First-principles data

Within HISS, Ga2AlNP2 (I-4m2) is found to have a computed largest E_g near the Fermi energy of 1.930 eV and a computed energy gap between occupied and unoccupied states of 1.930 eV.
VFe2Pt2 (C2/m, monoclinic) was studied in DFT (PBEsol) (remark: doubtful), where its K_0 equals 218 GPa.
sphalerite (zinc(II) sulfide) was studied in CAM-B3LYP, where its computed largest E_g near the Fermi energy equals 6.386 eV and its computed energy gap between occupied and unoccupied states equals 6.386 eV. Experiment gives it a band gap of 3.66 eV (β).
A gallium-on-yttrium substitution in YAlN2 (Pna2_1, orthorhombic) (1 in 8) was studied in DD-r2SCANH, where its computed largest E_g near the Fermi energy equals 4.520 eV and its computed energy gap between occupied and unoccupied states equals 4.520 eV.
Within r2SCAN+D3(BJ)+SOC, Ga3Al2P3Sb2 (R3m) (remark: doubtful: it includes the strain energy of another functional's geometry) is found to have a formation energy from the elements of -0.36 eV per atom.
VSnPt2Se8 (P2/m, monoclinic) was studied in hybrid DFT (HSE06), where its max. atomic spin moment m_s equals 1.881 μB.
Mg8Ag6Sn(11-20) (R-3, rhombohedral) (8.0 Å film) was studied in DFT (PBEsol), where its workfunction equals 3.94 eV.
Within DFT (r2SCAN), CrIr3Ru2 (Amm2, orthorhombic) is found to have a ρ_calc of 16.96 g cm⁻³, an average nearest-neighbor distance of 2.631 Å, a unit-cell parameter a of 4.278 Å, a lattice constant b of 2.705 Å, a unit-cell edge length c of 14.05 Å and an average distance from Ru to its 12 nearest neighbors of 2.679 Å.
A gallium-on-silicon substitution (site 2 of 2) in Hf3Si3N8 (C2, monoclinic) (1 in 6) was studied in DFT (PBEsol), where its substitution energy E_sub equals 2.08 eV.
ZnInPS(11-20) (R3m, rhombohedral) (8.0 Å film) was studied in r2SCAN+D3(BJ), where its computed minimum direct energy gap equals 2.148 eV.
Within DFT-LDA, the (11-20) surface of zinc germanium dinitride (ZnGeN2) (R3m, rhombohedral) (8.0 Å film) is found to have an EA of 5.32 eV.
SrCuAs (P-6m2, hexagonal) was studied in hybrid DFT (HSE06), where its atomic volume equals 22.7 Å³ per atom.